Calculated properties

When a free-standing (101) film of 8 cation layers cut from polar orthorhombic (Pca21) ZrO2 (polar axis c, with 2 H2O taken up on each face and 1 × (H⁺ taken off on the positive face and H⁺ added on the negative face) per 37 Å² cell) is calculated with one-shot HSE06 on r²SCAN+rVV10 orbitals and geometries (remark: not checked against measurements; sensitive to the arrangement of H; the k-mesh can miss a band edge), the electron affinity (from the bulk band edge, polarization's positive face) is 1.83 eV and the electron affinity (from the bulk band edge, polarization's negative face) is 0.81 eV.
We ran one-shot HSE06 on r²SCAN+rVV10 orbitals and geometries on a freestanding HfO₂ membrane with (101) faces and 5 cation layers, derived from the tetragonal P42/nmc polymorph (hkl for a 3.6 × 3.6 × 5.2 Å cell, ε_biax = -3%, bare) (remark: not checked against measurements; the k-mesh can miss a band edge) and found that its electron affinity (from the bulk band edge, mean of both faces) is 1.98 eV.
When a freestanding Hf₀.₅Zr₀.₅O₂ membrane with (001) faces and 6 cation layers, derived from the tetragonal P42/nmc polymorph (indices based on a 3.6 × 3.6 × 5.2 Å unit cell, alternating Hf/Zr layers, 2 extra O (peroxo) per 26 Å² on each side) is calculated with r²SCAN+rVV10 (remark: not checked against measurements; the k-mesh can miss a band edge), the electron affinity (from the bulk band edge, mean of both faces) is 4.59 eV.
We ran r²SCAN+rVV10 on a freestanding (001)-oriented rutile TiO₂ (P42/mnm) film 9 cation layers thick (clean surface) (remark: not checked against measurements; the k-mesh can miss a band edge) and found that its electron affinity (from the bulk band edge, mean of both faces) is 3.65 eV.